{"formula": "Ba2F2BrCl", "sg": "P4mm", "case": "neutral H in an interstitial position, periodic cell with 24 atoms", "xc": "GGA-PBEsol", "largest atomic shift in the host crystal [Å]": 0.106}
{"formula": "InGa2N3", "sg": "Cm", "case": "neutral Cu in an interstitial position, periodic cell with 24 atoms", "xc": "GGA-PBEsol", "largest atomic shift in the host crystal [Å]": 0.113}
{"formula": "antiperovskite lithium oxybromide", "sg": "Pm-3m", "case": "neutral interstitial Li, periodic cell with 40 atoms", "xc": "GGA-PBEsol", "largest atomic shift in the host crystal [Å]": 0.937}
{"formula": "sillimanite (Al2SiO5)", "sg": "Pnma", "case": "neutral missing O atom (next to 1 Si), periodic cell with 32 atoms", "xc": "GGA-PBEsol", "largest atomic shift in the host crystal [Å]": 0.253}